1. OH-terminated α-cristobalite SiO2(101), 4.9 single SiOH/nm², reaction O-Hf(C5H5)(NMe2)(OH)* + H2O → O-Hf(C5H5)(OH)2* + HNMe2 (co-reactant's ligand exchange; following O-H* + HfCp(NMe2)3 → O-Hf(C5H5)(NMe2)2* + HNMe2 and then O-Hf(C5H5)(NMe2)2* + H2O → O-Hf(C5H5)(NMe2)(OH)* + HNMe2; the grafted Hf is bonded to one O of the surface), 1.63 nm² simulation cell: r2SCAN+rVV10 (remark: this method missed its lab check on barriers) activation barrier (from the adsorbed state) 0.24 eV, transition-state energy (relative to the separated reactants) -0.53 eV, reverse barrier (from the adsorbed products) 0.89 eV, overall barrier (largest rise from any state to a later one, desorption included) 0.84 eV
2. Si(100)-(2×1), with one Cl on each dimer atom, etch step (*Si)2GeCl2 + HCl(g) → (*Si)GeCl3 + *SiH (HCl breaking the Ge-Si back bond; once the site has reacted with 1 Cl2; Ge in place of the reacting Si atom), 1.18 nm² cell: HSE06-D3(BJ)//r2SCAN+rVV10 (remark: r2SCAN+rVV10 missed its lab check on barriers; a lower path may exist; includes the strain of a crowded layer) activation barrier (from the adsorbed state) 1.72 eV, transition-state energy (relative to the separated reactants) 1.44 eV, reverse barrier 2.10 eV